Sc₂Bi₂TeSe in P4mm, No. 99, -1% biaxial strain in the (100) plane; r2SCAN; lattice constant c 8.644 Å; density 7.609 g/cm³; mean distance to the nearest neighbour 2.885 Å; shortest distance from Te to its first shell of neighbours 2.862 Å; longest distance from Te to its first shell of neighbours 3.075 Å; strain normal to the (100) plane 1.021 %